DFT results

revTPSS gives Y2In3AlN6 (Cm) (on the lattice of Y2Sc3AlN6) a conduction-band effective mass of 0.10 mₑ.

DFT (PBE) gives Ca5As3H (#193) (+2% isotropic strain within the (0001) plane) (remark: doubtful) a conduction-band effective mass of 0.41 mₑ.

DFT-LDA predicts that Zn3S2Se (#156) (-1.2% isotropic strain within the (11-20) plane) has a conduction-band effective mass of 0.13 mₑ.

DFT (PBE) predicts that half-Heusler ScPdSb (#216) (remark: doubtful: the gap is so narrow that the bands may be inverted) has a conduction-band effective mass of 0.83 mₑ.

DFT (PBE) predicts that stannite Ag2ZnSiS4 has a conduction-band effective mass of 0.19 mₑ.

DFT (PBE) predicts that Ga3P2As (#44) has a conduction-band effective mass of 0.07 mₑ.

DFT (PBE) predicts that orthorhombic ZnSiN2 (-0.75% axial strain in the [100] direction) has a conduction-band effective mass of 0.37 mₑ.

DFT (r2SCAN) gives InAl3P2As2 (Pmm2) (-1.6% uniaxial strain along [100]) a conduction-band effective mass of 0.30 mₑ.

revTPSS gives Sc3InN4 (C2/m) a conduction-band effective mass of 0.36 mₑ.

DFT (r2SCAN) gives orthorhombic HgO a conduction-band effective mass of 1.30 mₑ.

rev-vdW-DF2 gives cubic BaTiO3 (#221) a conduction-band effective mass of 0.56 mₑ. When BaTiO3 (P4mm) is measured, the electron mass is 6.5 m_e.

DFT (r2SCAN) predicts that α-LiGaO2 (+2.4% axial strain in the [11-20] direction) has a conduction-band effective mass of 0.41 mₑ.

DFT (PBE) predicts that HgZn7SeTe7 (#6) (+2% strain along the [001] axis, no transverse cell relaxation) has a conduction-band effective mass of 0.06 mₑ.

optB88-vdW gives wurtzite AlSb (+1.5% isotropic strain within the (0001) plane) a conduction-band effective mass of 0.15 mₑ. When unstrained AlSb (zincblende, F-43m) is measured, the electron mass is 0.39 m_e.

DFT (PBEsol) predicts that Sc5B2N7 (#12) (remark: doubtful) has a conduction-band effective mass of 0.83 mₑ.

GFN1-xTB (tight binding) gives karrooite (MgTi2O5) (#63) (-2% isotropic strain within the (100) plane) (remark: doubtful) a conduction-band effective mass of 2.33 mₑ.

DFT (PBE) predicts that Li2TaNbO6 (#146) (+2% axial strain in the [0001] direction) (remark: doubtful) has a conduction-band effective mass of 1.43 mₑ.

DFT (PBEsol) predicts that sinoite (Si2N2O) (+2.4% isotropic strain within the (010) plane) has a conduction-band effective mass of 0.45 mₑ.

revPBE+D3 predicts that MgCd3Zn3O7 (#8) (-0.8% axial strain in the [001] direction) has a conduction-band effective mass of 0.13 mₑ.

PBE+D3 gives Li2AuCl3 (#164) a conduction-band effective mass of 0.50 mₑ.

DFT (PBE) predicts that BaSrTi2O6 (#160) (-2.4% isotropic strain within the (0001) plane) has a conduction-band effective mass of 0.87 mₑ.

DFT (PBEsol) gives Al4PSbAs2 (#82) (biaxially strained by +2.4% in the (110) plane, cell otherwise fixed) (remark: doubtful) a conduction-band effective mass of 0.17 mₑ.

DFT (PBEsol) predicts that SbTaO4 (#65) has a conduction-band effective mass of 0.41 mₑ.

DFT (r2SCAN) predicts that cubic perovskite RbMgF3 has a conduction-band effective mass of 0.47 mₑ.

GFN1-xTB (tight binding) predicts that Ag4FCl3 (#123) has a conduction-band effective mass of 0.90 mₑ.

PBEsol+U predicts that Li6HgO4 (#137) has a conduction-band effective mass of 0.50 mₑ.

rVV10 gives ScGe2SbSe5 (#156) (remark: doubtful) a conduction-band effective mass of 0.54 mₑ.

DFT (PBEsol) predicts that K3TaNb2O9 (#8) (+1% isotropic strain within the (100) plane) has a conduction-band effective mass of 0.60 mₑ.

r2SCAN+D3(BJ) gives ordered MoSe1.5Te0.5 (#44) (+1.5% isotropic strain within the (010) plane) a conduction-band effective mass of 0.65 mₑ.

r2SCAN+D3(BJ) gives TiSnS2Se2 (#156) (at the lattice parameters of HfSnS2Se2) (remark: doubtful) a conduction-band effective mass of 0.38 mₑ.

DFT (PBEsol) gives KTlI2 (P-3m1) a conduction-band effective mass of 0.34 mₑ.

r2SCAN+rVV10 predicts that Hf2N2S (#194) (biaxially strained by -4.5% in the (0001) plane, cell otherwise fixed) has a conduction-band effective mass of 0.39 mₑ.